ωB97X-D3(BJ) run on transition state of the gas-phase reaction CoCp(CO)2 + SiF(OSiH3)3 → CoF(CO)2 + Si(OSiH3)3(cyclo[CHCHCHCHCH]), triplet path, step 1 of 2; second reactant: a molecular model of a fluoride; surface modeled: silica (remark: another of the model's groups binds in the highest saddle, which may lie too low) finished: scissile Co–C bond distance = 2.23 angstrom, MBO(Co–C) for the bond broken during the reaction = 0.76, scissile Si–F bond distance = 1.69 angstrom, MBO(Si–F) for the bond broken during the reaction = 0.93, Co–F separation for the bond created by the reaction = 3.04 angstrom, Co-F Mayer bond order (bond formed by the reaction) = 0.03